OH-Si(111) (every atop Si site bearing one OH), etch step (*Si)3Si(OH) + HBr(g) → (*Si)2SiBr(OH) + *SiH (HBr breaking the Si-Si back bond), 1.15 nm² supercell by HSE06-D3(BJ)//r²SCAN+rVV10 (remark: not checked against measurements) → E(product) − E(separated reactants) -0.37 eV